First-principles data

a free-standing (001) film of 6 cation layers cut from polar orthorhombic (Pca21) Hf0.5Zr0.5O2, polar axis c, Hf and Zr in alternate planes, with 1 × (O replaced by 2 Cl) on each face per 26 Å² cell, faces named by its polarization as cut / LDA on r2SCAN+rVV10 geometries (remark: not checked against measurements; the film left that phase as it relaxed, and what it became depends on the search; rough, as the bare film leaves this phase) / reaction energy ΔE$_{r}$ of the pristine film with HCl, releasing H$_{2}$O, per O replaced by 2 Cl (negative if favourable): -1.229 eV
unsupported 8-cation-layer (011) slab cleaved from ferroelectric o-HfO$_{2}$ (Pca21), polar axis c, with 2 H2O taken up on each face per 37 Å² cell / PBEsol on r2SCAN+rVV10 geometries (remark: the same calculation in r2SCAN+rVV10 missed its lab check; includes the effect of the field from its faces' net charge; the bare film is only metastable) / [E(slab + n H$_{2}$O) − E(bare slab) − n E(H$_{2}$O)]/n: -1.651 eV
unsupported 6-cation-layer (010) slab cleaved from ferroelectric o-ZrO$_{2}$ (Pca21), polar axis c, with 2 × (O added as a peroxide) on each face per 27 Å² cell / HSE06 on r2SCAN+rVV10 geometries (remark: not checked against measurements; the bare film is only metastable) / ΔE per O added as peroxide (from bare film + O$_{2}$, ΔE < 0 favourable): 0.258 eV / ionisation energy change ΔIE from the bare film (bulk band-edge reference, two-face average): 1.83 eV
a free-standing (0001) film of 6 cation layers cut from wurtzite (P63mc) ZnO, 2×2 cell, with 3 × (NH2⁻ added on the positive face and H⁺ added on the negative face) per 36 Å² cell / r2SCAN on r2SCAN+rVV10 geometries (remark: not checked against measurements; the relaxation didn't fully converge; unsure, as the film's gap is nearly or fully closed in r2SCAN+rVV10; includes the effect of the field from its faces' net charge; the bare film is only metastable) / adsorption energy ΔE$_{ads}$ of NH$_{3}$ on the bare slab, normalized per pair of surface charges added (negative if stabilizing): -1.178 eV